First-principles data

crystal  symmetry  method  result
Y2Al2Ge2C  I4/mmm, #139  r2SCAN  bulk modulus 96 GPa
Nd6PuO12  R-3, #148  r2SCAN  Pu spin moment magnitude (with SOC, without 4f moments) 1.92 μ_B; total spin moment without the 4f contribution (with SOC) 1.87 μB per formula unit
Ag3(O2)F2  C2/m, #12  r2SCAN  Ag 4d projected DOS at the Fermi level (states/eV per Ag atom) 0.094; O 2p projected DOS at the Fermi level (states/eV per O atom) 0.39; F 2p projected DOS at the Fermi level (states/eV per F atom) 0.025
BaSr2Bi2  P-3m1, #164  r2SCAN+rVV10 shifted to the HSE06 gap  ordinary refractive index at 589 nm 4.05; index of refraction for c-polarized light (589 nm) 4.14
Ra2B2O5  P-1, #2  r2SCAN  electron effective mass for density of states calculations 0.43 m_0; effective conduction band density of states (300 K) 7.1e+18 per cm³; energy separation to the next conduction band 1.16 eV; m_h* 3.4 m_0; density of states effective mass of holes 3.5 m_0; VB effective density of states at 300 K 1.6e+20 per cm³
Fr3Sn2Br7  I4/mmm, #139  HSE06  calculated direct band gap 1.32 eV; calculated SOC-corrected band gap 1.09 eV; calculated minimum direct band gap with spin-orbit coupling 1.09 eV
RaGaH5  P21  r2SCAN shifted to the HSE06 gap  threshold energy for direct absorption of 1 per micrometer 4.82 eV; calculated E_onset − E_g 0.42 eV; threshold energy for direct absorption of 10 per micrometer 4.97 eV; absorption coefficient at 589 nm from direct transitions 0.00 per μm; limiting efficiency of a 0.5-micrometre-thick solar cell based on the direct absorption spectrum 0.0 %
C7H7N3  Pca21, #29  r2SCAN+rVV10  mean net atomic charge of C from Bader analysis 0.27 e; mean net atomic charge of H from Bader analysis 0.28 e; mean net atomic charge of N from Bader analysis -1.29 e
V2O3(OH)2  C2/m, #12  r2SCAN+U+rVV10  single-crystal elastic constant C46 -3.3 GPa
MgTa2O6  Pmn21, #31  r2SCAN  mean net atomic charge of Mg from Bader analysis 1.77 e; mean net atomic charge of Ta from Bader analysis 3.06 e; mean net atomic charge of O from Bader analysis -1.31 e
Ag2HgSiTeSe3  Cm, #8  r2SCAN+rVV10  mean net atomic charge of Ag from Bader analysis 0.29 e; mean net atomic charge of Hg from Bader analysis 0.37 e; mean net atomic charge of Si from Bader analysis 1.88 e; mean net atomic charge of Te from Bader analysis -0.31 e; mean net atomic charge of Se from Bader analysis -0.84 e
Cu2CdGeTe2Se2  Fmm2, #42  r2SCAN+rVV10  bulk modulus 60 GPa
RbHBrCl  Cm  r2SCAN+rVV10  shortest H–Cl distance 1.40 Å; shortest H–Br distance 1.94 Å; shortest Rb–Cl distance 3.31 Å
C6H12N2O2S  P-1, #2  r2SCAN+rVV10  mean net atomic charge of C from Bader analysis 0.43 e; mean net atomic charge of H from Bader analysis 0.21 e; mean net atomic charge of O from Bader analysis -1.17 e; mean net atomic charge of N from Bader analysis -1.28 e; mean net atomic charge of S from Bader analysis -0.15 e
Rb3Sc3PaTe8  R-3m  r2SCAN+rVV10 shifted to the HSE06 gap  ordinary refractive index at 589 nm 2.83; index of refraction for c-polarized light (589 nm) 2.46
NaSrBO3  P21/c  r2SCAN shifted to the HSE06 gap  refractive index at 589 nm at 35° to the c axis 1.65; RI at 589 nm (along b) 1.68; refractive index at 589 nm for light polarized at 25° to a 1.69